First-principles data

Crystal  Space group  System  Method  Remark  Defect formation enthalpy ΔHf [eV]
W4SeS7  -  neutral S vacancy (site 1 of 3) in a sheet, 36-atom cell, from the pure elements  DFT (PBE)  doubtful: it includes the strain energy of another functional's geometry  2.78
ordered CdS0.5Se0.25Te0.25  Pm  neutral antisite Te on the Cd sublattice (TeCd) (next to 1 S, 1 Se and 2 Te), 32-atom cell, from the pure elements  PET-OMat-S+D3(BJ) (machine-learned potential)  -  2.45
GaAl5AsP5  Pmm2  neutral P-on-Al antisite (next to 4 P), 24-atom cell, from the pure elements  DFT (PBE)  doubtful  3.00
CdHgSe2  P3m1  neutral Se vacancy (next to 1 Cd and 3 Hg), 36-atom cell, from the pure elements  PET-OMat-S (machine-learned potential)  -  1.37
WSTe  P-6m2  neutral S vacancy (VS), under -1.2% of biaxial strain in the (0001) plane, 24-atom cell, from the pure elements  MACE-MPA-0+D3(BJ) (machine-learned potential)  -  3.67
CuAlSiSe4  I-4  neutral antisite Cu on the Si sublattice (CuSi), 35-atom cell, from the pure elements  DFT (PBE)  -  1.97
ZrMoN2  P-6m2  neutral antisite Mo on the Zr sublattice (MoZr), 32-atom cell, from the pure elements  DFT (PBEsol)  -  3.00
Zr8C3N5  P1  neutral C vacancy (VC) (site 3 of 3), 32-atom cell, from the pure elements  DFT (r2SCAN)  doubtful: it includes the strain energy of another functional's geometry  1.75
CuPt-ordered GaAlAs2  R3m  neutral Ga vacancy, 28-atom cell, from the pure elements  PET-OMat-S (machine-learned potential)  -  3.39
Si6C5Ge  P1  neutral C vacancy (site 1 of 5), 24-atom cell, from the pure elements  SevenNet-0 (machine-learned potential)  -  1.55
ordered LiCuSe0.5Te0.5  P4mm  neutral Te vacancy (VTe), 24-atom cell, from the pure elements  DFT (PBEsol)  -  1.99
Al3PAs2  Imm2  neutral Al vacancy (next to 3 As and 1 P), 30-atom cell, from the pure elements  MACE-MPA-0 (machine-learned potential)  -  3.62
ordered Mg0.375Cd0.625Se0.25Te0.75  R3m  neutral Cd vacancy (VCd) (site 5 of 5), 48-atom cell, from the pure elements  DFT (PBE)  doubtful: it includes the strain energy of another functional's geometry  2.78
HfZr2SnS8  C2/m  neutral native S interstitial (S_{i}), 24-atom cell, from the pure elements  MS2  doubtful: it includes the strain energy of another functional's geometry  0.39
ordered Hf1.5Zr0.5Mo0.5W0.5N3  R3  neutral Mo vacancy (VMo), 48-atom cell, from the pure elements  DFT (r2SCAN)  doubtful: the cell's symmetry or starting geometry may have kept it from a lower structure  -0.54
TiSnS2Te2  P3m1  neutral Te vacancy (VTe) (next to 3 Sn), 24-atom cell, from the pure elements  PBE+D3(BJ)  -  0.13
PtNiSi  I-4m2  neutral Ni vacancy, 24-atom cell, from the pure elements  DFT (PBE)  -  1.13
In3P2Sb  P2  neutral P vacancy (VP) (site 2 of 3), 24-atom cell, from the pure elements  DFT (PBE)  -  1.91
NiCu2Zn  P4/mmm  neutral Cu-on-Zn antisite, under -1.6% of biaxial strain in the (001) plane, 32-atom cell, from the pure elements  DFT (PBEsol)  -  0.52
Os4Cd3Si3  C2/m  neutral Cd vacancy (VCd) (next to 4 Cd and 8 Os), 30-atom cell, from the pure elements  DFT (PBEsol)  -  0.42
CsCl-type MgAu  -  neutral Mg vacancy (VMg), 32-atom cell, Mg-rich  DFT (r2SCAN)  doubtful: it includes the strain energy of another functional's geometry  1.81
rock-salt AgCl  Fm-3m  neutral Cl vacancy (VCl), 32-atom cell, Ag-rich  DFT (PBEsol)  -  0.59
ordered In0.75Ga0.25Te0.5Se0.5  P3m1  neutral Te vacancy (VTe) (site 1 of 2), 32-atom cell, from the pure elements  MACE-MPA-0+D3(BJ) (machine-learned potential)  -  1.57
Al4N3P  P3m1  neutral Li interstitial defect (Li_{i}), 32-atom cell, from the pure elements  DFT (PBE)  doubtful: it includes the strain energy of another functional's geometry  1.36
HfNbCN  R3m  neutral B interstitial, 28-atom cell, from the pure elements  LAK  doubtful: it includes the strain energy of another functional's geometry  4.33
SnPtSSe3  Pm  neutral antisite Pt on the Se sublattice (PtSe) (site 3 of 6), 24-atom cell, from the pure elements  SevenNet-l3i5 (machine-learned potential)  doubtful: it includes the strain energy of another functional's geometry  0.40
ordered TiSi0.5Ge0.5  P-6m2  neutral Ge vacancy (VGe), 36-atom cell, from the pure elements  DFT (PBEsol)  -  2.77
KNaSb2O6  R3  neutral Na vacancy, 40-atom cell, from the pure elements  LAK  doubtful: it includes the strain energy of another functional's geometry  5.39
ordered Hf0.5Ti0.5N  Pmmn  neutral Ti vacancy (VTi), 32-atom cell, from the pure elements  DFT (PBE)  doubtful: it includes the strain energy of another functional's geometry  2.81
zinc-blende GeC  F-43m  neutral Li interstitial, 32-atom cell, C-rich  DFT (PBEsol)  doubtful  2.09
VCoNiSi3  R3m  neutral antisite Si on the Co sublattice (Si_{Co}) (next to 7 Si and 1 V), 36-atom cell, from the pure elements  DFT (PBEsol)  -  2.53
ordered InSe0.75S0.25  P3m1  neutral In vacancy (VIn) (site 2 of 4), 32-atom cell, from the pure elements  PBE+D3(BJ)  -  2.46